crystal & symmetry & system & method & remark & log10 of the defect's own diffusion coefficient in cm²/s at 300 °C (along c) \\
\hline
WSi2 & I4/mmm & interstitial W & RPBE + transition-state theory with r²SCAN vibrations & the same calculation in r2SCAN missed its lab check on diffusion in compounds; its lowest form is W on Si's site plus Si interstitial; a lower path may exist & -23.5 \\